DFT results

r²SCAN+rVV10 run on PbAs2Te4 [C2/c] finished: net spin moment = 0.0 μB/atom
r2SCAN run on V2CrLiS4 [P3m1] (remark: the magnetic order is undecided) finished: net spin moment = 0.0 μB/atom
r²SCAN+rVV10 run on Dy6MgSc2HfS14 [P2/m] (remark: 4f moments left out) finished: net spin moment = 0.0 μB/atom
r2SCAN run on Mg2CaCs4Br4Cl6 [Cmce] finished: net spin moment = 0.0 μB/atom
r2SCAN run on Mn9LiGe8Te18 [Cmmm] finished: net spin moment = 0.1 μB/atom
r2SCAN run on Sc2AsTe [P63/mmc] finished: net spin moment = 0.0 μB/atom
r2SCAN run on Be4Mn [R-3m] finished: net spin moment = 0.0 μB/atom
rev-vdW-DF2 run on Nb2S [P4/nmm] finished: net spin moment = 0.0 μB/atom
r2SCAN run on Mo2AlGe3 [P4mm] finished: net spin moment = 0.0 μB/atom
r2SCAN run on La2Ti4O11 [P321] finished: net spin moment = 0.0 μB/atom
r²SCAN+rVV10 run on Mo2TiTe6 [C2/m] finished: net spin moment = 0.0 μB/atom
r²SCAN+rVV10 run on SnS (tin monosulfide) [R-3m] finished: net spin moment = 0.0 μB/atom
HSEsol run on WMg2O5 [Cmcm] finished: net spin moment = 0.0 μB/atom
r2SCAN run on TaZr3Sc3N8 [C2/m] finished: net spin moment = 0.0 μB/atom
r²SCAN+rVV10 run on Sc2SrSe4 [Pnma] finished: net spin moment = 0.0 μB/atom
r2SCAN run on YSr2N2 [Pmmn] (remark: the magnetic order is undecided) finished: net spin moment = 0.1 μB/atom
HSE06 run on GaSe3 [P-1] finished: net spin moment = 0.0 μB/atom
r2SCAN run on La2LuB3O9 [P2_1/c] finished: net spin moment = 0.0 μB/atom
r2SCAN run on NbTe2 (niobium ditelluride) [C2/m] finished: net spin moment = 0.0 μB/atom
HSE06 run on AsP7 [P1] finished: net spin moment = 0.0 μB/atom
HSE06+D3 run on NaGeN [R3m] finished: net spin moment = 0.0 μB/atom
HSE06 run on AgPN2 [I-42d] finished: net spin moment = 0.0 μB/atom
r2SCAN run on MnPtO4 [I41md] finished: net spin moment = 0.0 μB/atom
HSE06 run on wurtzite cadmium selenide [P6_3mc] finished: net spin moment = 0.0 μB/atom
rev-vdW-DF2 run on WSi4As2P4 [P-6m2] finished: net spin moment = 0.0 μB/atom
r²SCAN+D4 run on TiSe5 [P2_1/m] finished: net spin moment = 0.0 μB/atom
r²SCAN+U run on MoPb2O4 [Pc] (remark: the magnetic order is undecided) finished: net spin moment = 0.3 μB/atom
r²SCAN+rVV10 run on Ga2PSe [P63mc] finished: net spin moment = 0.0 μB/atom
r²SCAN+rVV10 run on Cu4WO5 [I-4] finished: net spin moment = 0.0 μB/atom
r²SCAN+U run on Li4WO5 [I4] finished: net spin moment = 0.0 μB/atom
r2SCAN run on LuB2C2 [P4/mbm] finished: net spin moment = 0.0 μB/atom
HSE06 run on NbTaTl2O6 [R3] finished: net spin moment = 0.0 μB/atom